Simulation summary

amorphous InGaZnO4 (cooled at 270 K/ps), O atom (neighbours Ga at 1.86 Å (which has 4 O), In at 2.16 Å (5 O), Zn at 2.18 Å (4 O), In at 2.18 Å (4 O); 2.62 Å from the defect) at an O vacancy holding one H (charge +1; as H on metal; the missing O was bonded to 2 In and 1 Zn; nearest metals Zn at 1.9 Å, In at 2.1 Å, In at 2.3 Å, Ga at 3.2 Å and Ga at 3.3 Å); r²SCAN (remark: such values missed their lab check; a learned potential made the glass); ¹⁷O C_Q: 2.94 MHz; asymmetry parameter η of the electric field gradient tensor: 0.51